hexagonal CdSe ((0001)-plane biaxial strain: -1%) was studied in PET-OMat-S (machine-learned potential), where its elastic strain energy equals 1.514 meV/atom and its ⟨σ∥⟩ (tension positive) equals -0.813 GPa.
Au5Ag in Cmmm (+0.5% uniaxial strain along [010]) was studied in EAM (force field), where its elastic strain energy equals 0.062 meV/atom and its tension-positive uniaxial stress equals 0.236 GPa.